Crystal & Space group & Case & Method & Remark & Result & measured \\
\hline
BaSeS & Cc & (0 1 0) face, d_slab = 7.4 Å & DFT (PBE) & - & ionization potential (IP) 3.78 eV & - \\
LaIr2As2 & Cmme & - & DFT (PBE) & - & density of states within about 0.4 eV of the Fermi energy 0.540 states/eV per atom & - \\
Ga5AlAs6 & P3m1 & Ge substitutional on Ga (Ge_Ga) (site 1 of 5), 1 out of 15 & PBE+D3(BJ) & doubtful: it includes the strain energy of another functional's geometry & ΔE_sub 1.10 eV & - \\
HSnPO3 & Cc & sheet, 1 layer thick & HSE06@PBE & - & computed band-gap energy 5.11 eV & - \\
alpha-GeSe & - & neutral Ge antisite on the Se site (Ge_Se), 32-atom simulation cell, Se-rich chemical potentials & r2SCAN+rVV10 & - & E_form 2.70 eV & - \\
Ta3Nb3CN5 & P4mm & Se substituting for N (site 4 of 5), 20% Se & WC & - & density of states within about 0.4 eV of the Fermi energy 0.420 states/eV per atom & - \\
CaMgC4 & Cm & (010) surface, 7.4 Å film & DFT (PBE) & - & ionization potential (IP) 5.95 eV & - \\
Sc5GaN6 & P-3m1 & neutral Sc vacancy (site 3 of 3), 48-atom cell, from the pure elements & r2SCAN meta-GGA & - & E_form 10.38 eV & - \\
TaNbAsP & Imm2 & - & DFT-LDA & - & a 3.332 angstrom; b 3.388 angstrom; c-axis lattice parameter 11.39 angstrom & - \\
Heusler VMn2Al & - & - & DFT (PBE) & doubtful & average volume per atom 12.3 Å^3/atom & - \\
Hf2VC3 & P2/m & - & r2SCAN meta-GGA & - & density of states within about 0.4 eV of the Fermi energy 0.319 states/eV per atom & - \\
Mo3SeS5 & Cm & - & GLLB-SC & doubtful & electron effective mass m* 0.94 m0 & - \\
PdNi2 & P-3m1 & - & DFT (PBE) & - & density of states within about 0.4 eV of the Fermi energy 1.450 states/eV per atom; spin polarization around the Fermi energy -66.44 %; highest spin moment of any atom 0.782 μB & - \\
Y2Mn2AlSb & Amm2 & (010) surface, 3.9 Å film & DFT (PBEsol) & - & density of states within about 0.2 eV of the Fermi energy 0.897 states/eV per atom; spin polarization around the Fermi energy -25.89 %; highest spin moment of any atom 3.316 μB & - \\
InGaSeS & - & sheet & PBEsol+D3 & doubtful & ionization potential (IP) 6.25 eV & - \\
rocksalt TiC & - & (1 1 0) face, d_slab = 15.3 Å & DFT-LDA & - & work function 4.27 eV & work function = 3.7 eV ((110) face) \\
InGa2Al3N6 & P3m1 & neutral interstitial In (In_i), 36-atom cell, μi = μi(pure element) & MACE-MPA-0 (machine-learned potential) & - & E_form 6.17 eV & - \\
ordered Sc0.6Al0.4N & C2/m & - & SevenNet-0+D3(BJ) (machine-learned potential) & - & ΔHf -1.75 eV per atom & - \\
Ta2NbC3 & Immm & (0 1 0) face, d_slab = 6.7 Å & DFT (PBE) & doubtful: it includes the strain energy of another functional's geometry & surface formation energy 1.55 J/m2 & - \\
L10 FePt & P4/mmm & - & DFT (PBEsol) & - & a 2.684 angstrom; c-axis lattice parameter 3.717 angstrom; density 15.55 g/cc; mean NN distance 2.657 angstrom; shortest interatomic distance d_min 2.657 angstrom & a = 2.72, c = 3.72 Å (tetragonal, primitive tetragonal cell, X-ray powder diffraction); FePt (tetraferroplatinum, P4/mmm): density = 15.07 g/cm³ \\
SrBiO2I & Cmcm & (1 0 0) face, d_slab = 8.8 Å & MACE-MPA-0 (machine-learned potential) & - & surface formation energy 0.87 J/m2 & - \\
Au3CuNi2Sn2 & Amm2 & Ag substitutional on Cu (Ag_Cu), 1 out of 4 & DFT (PBE) & - & density of states within about 0.4 eV of the Fermi energy 0.521 states/eV per atom & - \\
TiNbCN & R3m & - & DFT (PBE) & - & a 3.089 angstrom; c-axis lattice parameter 15.26 angstrom; density 6.592 g/cc; mean NN distance 2.165 angstrom; shortest interatomic distance d_min 2.135 angstrom & - \\
BaSrTi2O6 & Pmm2 & - & rigid-ion Morse (force field) & doubtful & average volume per atom 12.4 Å^3/atom & - \\
Ni2MnGa & I4/mmm & (100) surface, 5.6 Å film & vdW-DF-C09 & - & work function 4.32 eV & - \\
Hg2STe & R3m & - & r2SCAN meta-GGA & - & a 4.428 angstrom; c-axis lattice parameter 21.75 angstrom & - \\
CsRbSnBrCl5 & Imm2 & - & TPSS & doubtful: it includes the strain energy of another functional's geometry & E_mix (ref. CsRbSnBr6 and CsRbSnCl6, both F-43m) 1.817 meV atom⁻¹ & - \\
NiSi & - & (100) film, ~10 Å thick, outermost Si replaced by Al & DFT (PBE) & - & mean NN distance 2.300 angstrom; distance between the outermost atomic planes 9.507 angstrom; dNN between a substituted site and the rest of the film 2.360 angstrom & - \\
ZrTiSe4 & P2/m & - & PBE+D3(BJ) & - & density of states within about 0.4 eV of the Fermi energy 0.256 states/eV per atom & - \\
Al3P2As & I-4m2 & (100) surface, 7.9 Å film & r2SCAN+D3(BJ) & - & ionization potential (IP) 5.85 eV & - \\
ZrTiN2O & Cc & (0 1 0) face, d_slab = 10.8 Å & r2SCAN+rVV10 & doubtful: it includes the strain energy of another functional's geometry & surface formation energy 1.73 J/m2 & - \\
WSiC2 & Pmn21 & (0 1 0) face, d_slab = 13.3 Å & DFT (PBEsol) & - & surface formation energy 3.05 J/m2 & - \\